| Compound | Symmetry | System | Theory | Remark | Result |
|---|---|---|---|---|---|
| iron(II) pyrophosphate (Fe2P2O7) | C2/m, monoclinic | - | DFT-r2SCAN | doubtful: the cells may differ in a second way, such as a distortion that only some of them made, so their differences needn't come from the stated change | lattice constant a 6.528 Å; lattice constant b 8.007 Å; lattice constant c 4.706 Å |
| ScHfZrZn3 | I4/mmm, tetragonal | - | DFT-r2SCAN | - | energy of formation -0.32 eV per atom |
| AgP2VS6 | - | neutral P-on-S antisite (site 2 of 3) in a sheet, 20-atom simulation cell | DFT-HSE06 | not the ground state | net spin moment of the cell 3 μB; largest spin moment on one atom 1.891 μB |
| indium(II) bromide (InBr2) | Pnna, orthorhombic | (001) surface plane, 15.5 Å thick film | DFT-PBEsol | - | surface energy 0.04 J/m² |
| BaIr2 | P4332 | Si substituting for Ir, 1 in 16 | r2SCAN+SOC | doubtful: it includes the strain energy of another functional's geometry | substitution energy -0.86 eV |
| RbTe | Pbam, orthorhombic | - | DD-PBE0 | - | calculated widest gap near the Fermi level 1.946 eV; calculated gap between filled and empty levels 1.946 eV |
| ordered In0.1Al0.9Sb | P1, triclinic | Mg-for-Al substitution (site 9 of 9), sublattice concentration 1/18 | rVV10 | doubtful: it includes the strain energy of another functional's geometry | substitution energy 0.24 eV |
| AuBi | - | thin film exposing the (110) face, about 10 Å thick, with palladium in place of the outermost gold | DFT-r2SCAN | - | density of states within about 0.2 eV of the Fermi level 0.664 states/eV per atom |
| Ti2Co4Al3 | P-3m1, trigonal | neutral vacancy on the Ti sublattice, 36-atom simulation cell | DFT-r2SCAN | - | density of states within about 0.4 eV of the Fermi level 0.358 states/eV per atom; spin polarisation near the Fermi level 43.23 %; net spin moment of the cell 15.81 μB; largest spin moment on one atom 1.361 μB |
| ordered Ga0.8Al0.2As | I-4m2, tetragonal | Ge-for-As substitution (site 1 of 3), sublattice concentration 1/15 | PET-OMat-S+D3(BJ) (machine-learned potential) | - | substitution energy 1.23 eV |
| Ca3Mg6SbP2As3 | P31m, trigonal | - | DFT (LDA) | - | hole mass (harmonic mean over directions) 0.251 m_e |
| V2Sn2S3Se5 | - | neutral vacancy on the Se sublattice (site 1 of 5) in a sheet, 36-atom simulation cell | DFT-r2SCAN | - | net spin moment of the cell 8 μB; largest spin moment on one atom 1.422 μB |
| CaRuFeSi2 | I-4m2, tetragonal | - | DFT-PBEsol | - | density of states within about 0.4 eV of the Fermi level 0.764 states/eV per atom |
| In3GaAl3P7 | Cm, monoclinic | neutral vacancy on the P sublattice (site 3 of 7), 42-atom simulation cell | DFT (LDA) | - | calculated gap between filled and empty levels 0.000 eV |
| MoVS3Se | Pmm2, orthorhombic | neutral vacancy on the vanadium sublattice (next to 2 S and 4 Se), 24-atom simulation cell | rVV10 | - | density of states within about 0.4 eV of the Fermi level 0.603 states/eV per atom |
| Sr2Ag4SnGe3 | C222, orthorhombic | Pd-for-Ag substitution (site 1 of 3), sublattice concentration 1/12 | DFT-HSE06 | - | substitution energy -1.09 eV |
| NbW2S3Se3 | Cm, monoclinic | - | rVV10 | - | density of states within about 0.4 eV of the Fermi level 0.357 states/eV per atom |
| (0001) D019 MoIr3 surface | - | 8.7 Å thick film | DFT-r2SCAN | - | density of states within about 0.2 eV of the Fermi level 0.721 states/eV per atom |
| BaSrRu2O6 | Imm2, orthorhombic | - | optB88-vdW | doubtful: it includes the strain energy of another functional's geometry | energy of formation -2.17 eV per atom |
| (100) CaPd2GeSi surface | I4mm, tetragonal | 6.3 Å thick film | DFT-PBEsol | - | work function 3.95 eV |
| (100) Mn2FeCo surface | I4/mmm, tetragonal | 3.4 Å thick film | DFT-PBEsol | - | net moment 2.83 μB per atom |
| ZrPd2O6 | P-31m, trigonal | - | DFT-r2SCAN | - | hole mass (harmonic mean over directions) 1.436 m_e |
| La6In2NO | Fm-3m | Zn substituting for In, 1 in 8 | DFT-r2SCAN | doubtful | substitution energy 1.41 eV |
| Be3HgTe2S2 | Cmm2 | - | DFT-HSE06 | - | transverse speed of sound in a polycrystal 2.514 km/s; elastic Debye temperature 302.7 K |